Crystal  Space group  Functional  Remark  ΔE_mix vs. Pm Mo₂STe₃ and Pm Mo₂SSe₃ [meV per atom]
monoclinic Mo₂STeSe₂  #6  r2SCAN-L  doubtful: it includes the strain energy of another functional's geometry  -8.798
monoclinic Mo₂STe₂Se  #6  DFT (LDA)  doubtful: it includes the strain energy of another functional's geometry  -45.43